Simulation summary

An O atom (bonded to 2 In, 1 Ga and 1 Zn; 3.09 Å from the defect) at an O vacancy holding one H (charge -1; as H on metal; the missing O was bonded to 2 In and 1 Zn; nearest metals Zn at 1.7 Å, In at 1.7 Å, In at 2.3 Å, Zn at 3.2 Å and In at 3.3 Å) in amorphous InGaZnO4 of low density (5.53 g/cm³) was studied in r²SCAN (remark: such values missed their lab check; a learned potential made the glass; metals trap two of the electrons, and in HSE06 such forms are almost never as stable as charge +1), where its quadrupole coupling C_Q of ¹⁷O equals -3.36 MHz and its field-gradient asymmetry η equals 0.52.

Within HSE06, the Si_{Hf} defect in HZO [Pc, monoclinic] (an ordered alloy, in its lowest form at each charge) (remark: not checked against measurements) is found to have a change in formation energy at a hydrostatic volume change of -1.5% (charge 0) of 133 meV, a change in formation energy at a hydrostatic volume change of +1.5% (charge 0) of -138 meV, a change in formation energy at -2% biaxial strain in the (001) plane (charge 0) of 217 meV, a change in formation energy at +2% biaxial strain in the (001) plane (charge 0) of -312 meV, a change in formation energy at -1% strain under uniaxial stress along [100] (charge 0) of 61 meV and a change in formation energy at +1% strain under uniaxial stress along [100] (charge 0) of -73 meV.

Within HSE06 on r2SCAN geometries, an In atom (neighbours O at 2.04, 2.08, 2.10 and 2.34 Å; H at 1.88 Å; nearest metal Ga at 3.14 Å; 1.88 Å from the defect) at an O vacancy holding two H (charge +2; as one H on metal and a hydroxyl; the missing O was bonded to 4 In; nearest metals In at 2.0 Å, In at 2.3 Å, In at 2.4 Å, In at 2.7 Å and In at 3.6 Å) in amorphous oxide with a metal composition of In:Ga:Zn = 2:1:1 (remark: such values missed their lab check, which had only other elements; a learned potential made the glass) is found to have a quadrupole coupling C_Q of ¹¹⁵In of -152 MHz and a field-gradient asymmetry η of 0.56.

Within r2SCAN+rVV10, one H2O molecule in amorphous TiO2 (at one cell's bottleneck, centred 2.04 Å from the nearest atom of the undisturbed glass, closest contact H to O 1.59 Å, at the transition state) (remark: a learned potential made the glass; for the intact gas, which may also react with the glass; the gas only turns or shifts at the saddle; a lower path may be missing) is found to have a harmonic wavenumber of the guest with the glass held still (7th highest mode) of 400 cm-1 and a harmonic wavenumber of the guest with the glass held still (8th highest mode) of 330 cm-1.